DFT results

r2SCAN meta-GGA predicts that SrAg2TiS4 [I222] has a C44 of 13.4 GPa, a C55 of 10.2 GPa and a C66 of 15.9 GPa.

r2SCAN meta-GGA predicts that Nb4V2Si5 [Ibam, orthorhombic] has a Nb rms displacement from equilibrium along a, ⟨u_a²⟩^(1/2), at 298 K of 0.056 angstrom, a r.m.s. amplitude of vibration of niobium parallel to the b axis at 298 K of 0.059 angstrom, an rms thermal displacement of Nb atoms parallel to c at 298 K of 0.058 angstrom, a V rms displacement from equilibrium along a, ⟨u_a²⟩^(1/2), at 298 K of 0.063 angstrom, a r.m.s. amplitude of vibration of vanadium parallel to the b axis at 298 K of 0.055 angstrom and an rms thermal displacement of V atoms parallel to c at 298 K of 0.054 angstrom.

r2SCAN meta-GGA gives BaSrAl4O8 [Imm2] a mean atomic volume of 13.8 Å3/atom.

r2SCAN meta-GGA gives Ag2HgSiTeS3 [Cm, monoclinic] a powder SHG coefficient of 56.4 pm/V, a maximum second-order NLO coefficient d for co-polarized fundamental and SH waves of 123 pm/V and a Miller coefficient of 0.177 pm/V.

r2SCAN + spin-orbit coupling predicts that n-type carriers in BiSe2 [C2/m, monoclinic] (remark: The undoped crystal's own electrons and holes change the coefficient by 10 μV/K or more up to 10¹⁸ per cm³ at 600 K and up to 10¹⁹ at 900 K, and the second set's often at heavier doping and lower temperature too. Those values hang on the gap, and on giving electrons and holes the same relaxation time. r2SCAN usually makes a gap too narrow. HSE06 gives these bands a gap of 0.70 eV) has a maximum PF/τ at 300 K with a Seebeck coefficient of at least 100 μV/K in magnitude of 6.4 ×10¹⁰ W/(m K² s).

r2SCAN + spin-orbit coupling predicts that Ca4Cu3Zn2P5 [P63/mmc, hexagonal] (remark: The undoped crystal's own electrons and holes change the coefficient by 10 μV/K or more up to 10¹⁹ per cm³ at 300 K, up to 10¹⁹ at 600 K and up to 10²⁰ at 900 K, and the second set's often at heavier doping and lower temperature too. Those values hang on the gap, and on giving electrons and holes the same relaxation time. r2SCAN usually makes a gap too narrow. HSE06 gives these bands a gap of 0.59 eV) has an intrinsic S at T = 300 K (DOS scattering model) of 208 μV K⁻¹, an intrinsic S at T = 600 K (DOS scattering model) of 163 μV K⁻¹ and an intrinsic S at T = 900 K (DOS scattering model) of 128 μV K⁻¹.

PBEsol on HSE06 bands + spin-orbit coupling predicts that hole transport in α-quartz SiO2 (remark: At their thermal speed the carriers would travel less than 0.5 nm between collisions, so transport in bands, which the calculation assumes, doesn't hold) has a DOS effective mass including valley degeneracy at 300 K of 11 m_0, a 300 K effective density of states of the band of 87 ×10¹⁹ per cm³, a modeled Seebeck coefficient at a carrier concentration of 1 × 10¹⁸ cm⁻³ and 300 K of 750 μV K⁻¹, a modeled maximum power factor at 300 K of 6.6 μW/(cm K²), a high-frequency dielectric constant of 2.30 and an ε_s of 4.5.

HSE06 + spin-orbit coupling gives electrons in SrPtGeO5 [C2/c] a 900 K Seebeck coefficient when doped to 1e+18 carriers per cubic centimeter of -644 μV K⁻¹, a 900 K Seebeck coefficient when doped to 1e+19 carriers per cubic centimeter of -447 μV K⁻¹, a 900 K Seebeck coefficient when doped to 1e+20 carriers per cubic centimeter of -255 μV K⁻¹ and a 900 K Seebeck coefficient when doped to 1e+21 carriers per cubic centimeter of -105 μV K⁻¹.